DFT results

## aqueous conversion of [Hg(NH3)(H2O)5]²⁺ (distorted octahedral, singlet) to [Hg(NH3)(H2O)4]²⁺ (trigonal bipyramidal, singlet), balanced with H2O(l)
ωB97M-V/SMD//B3LYP-D4 with no outer waters results
remark: not checked against measurements
standard Gibbs energy change at 25 °C: 0.6 kJ/mol